DFT results

| Compound | Space group | Functional | Valence spin splitting [meV] | Valence spin splitting coefficient α [eV Å] | Conduction spin splitting [meV] | Conduction spin splitting coefficient α [eV Å] |
|---|---|---|---|---|---|---|
| Ac₂LaO₆Rb₃ | No. 12 | r2SCAN with spin–orbit coupling | 0.00 | 0.00 | 0.00 | 0.00 |
| I₄PtRb₂ | No. 139 | r2SCAN with spin–orbit coupling | 0.00 | 0.00 | 0.00 | 0.00 |